| Crystal | System | Method | Remark | Transition level above valence band of 4H-SiC (+2/+1) [eV] | Transition level above valence band of 4H-SiC (+1/0) [eV] |
|---|---|---|---|---|---|
| a Si dangling bond (backed by three C) with P in place of the Si near the interface of SiO2 on the polar faces of 4H-SiC (model 3) | 0.7 Å into the 4H-SiC from interface 1, the Si face, (0001), of 4H-SiC against SiO2 | HISS | one site in one model; the same calculation in HSE06 missed its lab check | 0.02 | 1.03 |